Simulation summary

When one triplet O2 molecule in amorphous phase of HfO<sub>2</sub> (in the limiting constriction of one cell, whose centre lies 1.52 Å from the nearest atom of the undistorted network, shortest contact 2.11 Å for O···O) is calculated with rev-vdW-DF2 on r2SCAN+rVV10 geometries (remark: not checked against measurements; a learned potential made the glass; bonds of the glass change; the search can miss sites where the gas takes an electron or reacts; for the intact gas, which may also react with the glass; the gas only turns or shifts at the saddle; the gas is partly an ion, which semilocal DFT favours; some of the gas's spin passes to the glass; a lower path may be missing), the barrier to permeation (highest point of the easiest path through the glass, relative to the free gas) is 3.60 eV and the barrier to diffusion (highest point of the easiest path through the glass, relative to the lowest site) is 1.57 eV. We ran r2SCAN on r2SCAN+rVV10 geometries on one Xe atom in hydrogenated amorphous silicon carbonitride (SiCN:H) with 21% H (modelled as Si46N32C26H28) (at one cell's bottleneck, in a ring of 10 Si, 6 C and 4 N atoms, centred 1.83 Å from the nearest atom of the undisturbed glass, closest contact Xe to H 2.49 Å) (remark: not checked against measurements; the glass is a bond-switching model) and found that its barrier to permeation (highest point of the easiest path through the glass, relative to the free gas) is 2.05 eV. When one H2O molecule in amorphous phase of ZrSiO<sub>4</sub> (at one cell's bottleneck, in a ring of 2 Zr, 4 Si and 6 O atoms, centred 2.05 Å from the nearest atom of the undisturbed glass, closest contact H to O 1.90 Å) is calculated with r2SCAN on r2SCAN+rVV10 geometries (remark: not checked against measurements; a learned potential made the glass; bonds of the glass change; for the intact gas, which may also react with the glass; one of the path's saddles is unconfirmed, so the barrier may be too low; a lower path may be missing), the barrier to permeation (highest point of the easiest path through the glass, relative to the free gas) is 0.54 eV and the barrier to diffusion (highest point of the easiest path through the glass, relative to the lowest site) is 1.45 eV. When one triplet O2 molecule in amorphous phase of Nb<sub>2</sub>O<sub>5</sub> (at one cell's bottleneck, in a ring of 7 Nb and 7 O atoms, centred 2.05 Å from the nearest atom of the undisturbed glass, closest contact O to O 2.31 Å) is calculated with r2SCAN on r2SCAN+rVV10 geometries (remark: not checked against measurements; a learned potential made the glass; bonds of the glass change; the search can miss sites where the gas takes an electron or reacts), the barrier to permeation (highest point of the easiest path through the glass, relative to the free gas) is 1.74 eV and the barrier to diffusion (highest point of the easiest path through the glass, relative to the lowest site) is 1.79 eV.